First-principles data

Task: estimate the RPBE on r2SCAN geometries result for K on W's site in amorphous W50Si20N30 (mean over sites) (remark: not checked against measurements; a learned potential made the glass; some hops differ from the host atom's; only 1 site gave a value; sites were chosen for an easy hop of the host's atom).
Answer: impurity–vacancy binding energy with a neighboring V_W (positive values mean attraction) 0.95 eV

Q: What does RPBE on r2SCAN geometries give for amorphous W50Si20N30 with one W atom replaced by Nb (averaged over the different sites) (remark: not checked against measurements; a learned potential made the glass; some hops don't start from their lowest state; sites were chosen for an easy hop of the host's atom)?
A: The impurity–vacancy binding energy with a neighboring V_W (positive values mean attraction) is 0.20 eV, the migration barrier into a neighboring W vacancy is 0.93 eV and the relative activation energy for vacancy hopping vs W (barrier difference less binding) is -0.48 eV.

Task: estimate the RPBE on r2SCAN geometries result for amorphous W2C with one W atom replaced by Zn (averaged over the different sites) (remark: not checked against measurements; a learned potential made the glass; only 1 site gave a value; sites were chosen for an easy hop of the host's atom).
Answer: impurity–vacancy binding energy with a neighboring V_W (positive values mean attraction) -1.07 eV, migration barrier into a neighboring W vacancy 0.56 eV and relative activation energy for vacancy hopping vs W (barrier difference less binding) 0.66 eV

Task: estimate the r²SCAN result for Sb on W's site in amorphous W39Si23N38 (mean over sites) (remark: not checked against measurements; a learned potential made the glass; some hops differ from the host atom's; sites were chosen for an easy hop of the host's atom).
Answer: impurity–vacancy binding energy with a neighboring V_W (positive values mean attraction) 0.62 eV and relative activation energy for vacancy hopping vs W (barrier difference less binding) -1.08 eV